Calculated properties

DFT-PBE predicts that a sheet of BN (-1.2% uniaxial strain along a shortest lattice vector) has a conduction band minimum below the vacuum level of 1.21 eV.
DFT (LDA) gives an ultrathin sheet of Mo<sub>3</sub>S<sub>4</sub>Se<sub>2</sub> (-1% in-plane biaxial strain) (remark: doubtful) a conduction band minimum below the vacuum level of 4.42 eV.
DFT (r2SCAN) gives an ultrathin sheet of S<sub>4</sub>SnZr a conduction band minimum below the vacuum level of 6.31 eV.
PBE+D3(BJ)-ATM+SOC predicts that an ultrathin sheet of GeSSe (+1% in-plane biaxial strain) (remark: doubtful) has a conduction band minimum below the vacuum level of 5.92 eV.
DFT-PBEsol predicts that an ultrathin sheet of Al<sub>2</sub>SSe (constrained to the Ga<sub>2</sub>SeS lattice) (remark: doubtful) has a conduction band minimum below the vacuum level of 4.08 eV.
DFT-PBE gives a sheet of InS a conduction band minimum below the vacuum level of 4.69 eV.
DFT-PBE gives an ultrathin sheet of antimony(III) telluride a conduction band minimum below the vacuum level of 4.18 eV.
DFT (LDA) gives a sheet of NbS2I2 a conduction band minimum below the vacuum level of 4.27 eV.
revPBE gives a sheet of Ge2SSe (+1.2% biaxial strain in its plane) (remark: doubtful: it relaxed to a cell whose proportions differ from the given one's by over 8%) a conduction band minimum below the vacuum level of 3.25 eV.
WC gives an ultrathin sheet of zirconium(IV) sulfide a conduction band minimum below the vacuum level of 5.35 eV.
vdW-DF gives a sheet of Mg2SnSe6S (remark: doubtful) a conduction band minimum below the vacuum level of 4.59 eV.
HSE06+D3(BJ) predicts that a sheet of ordered TlGaSe₀.₅S₀.₅Te (remark: doubtful) has a conduction band minimum below the vacuum level of 3.83 eV.
DFT (LDA) predicts that an ultrathin sheet of AlBr<sub>6</sub>Cr (constrained to the CrFeBr<sub>6</sub> lattice) has a conduction band minimum below the vacuum level of 5.03 eV.
DFT-PBEsol predicts that an ultrathin sheet of mercury(II) bromide has a conduction band minimum below the vacuum level of 4.75 eV.
HSEsol predicts that an ultrathin sheet of MoS<sub>4</sub>W (+2.25% in-plane biaxial strain) has a conduction band minimum below the vacuum level of 4.28 eV.
DFT-PBEsol predicts that a two-dimensional structure of AlFeP₂S₆ (+2.4% uniaxial strain along a shortest lattice vector, other dimensions held) has a conduction band minimum below the vacuum level of 4.45 eV.
DFT-PBEsol predicts that an ultrathin sheet of chromium trichloride has a conduction band minimum below the vacuum level of 4.75 eV.
DFT-PBE predicts that an ultrathin sheet of antimony sulfide (+2.4% in-plane biaxial strain) has a conduction band minimum below the vacuum level of 4.65 eV.
hybrid DFT (HSE06) gives an ultrathin sheet of Sb<sub>3</sub>ScTe<sub>6</sub> (remark: doubtful) a conduction band minimum below the vacuum level of 4.37 eV.
PBEsol+D3 predicts that a sheet of As4P3I3 (+4% biaxial strain in its plane) (remark: doubtful) has a conduction band minimum below the vacuum level of 5.23 eV.
SCAN gives an ultrathin sheet of HfPtSe<sub>4</sub> a conduction band minimum below the vacuum level of 4.87 eV.
DFT-PBE gives an ultrathin sheet of zirconium diselenide (uniaxial strain of +6% in the sheet plane, transverse to the shortest primitive vector) a conduction band minimum below the vacuum level of 5.12 eV.
DFT (r2SCAN) predicts that an ultrathin sheet of S<sub>8</sub>SnZr<sub>3</sub> has a conduction band minimum below the vacuum level of 6.47 eV.
DFT-PBEsol gives an ultrathin sheet of Mo<sub>3</sub>O<sub>12</sub>W (uniaxial strain of +2% in the sheet plane, transverse to the shortest primitive vector) (remark: doubtful) a conduction band minimum below the vacuum level of 8.00 eV.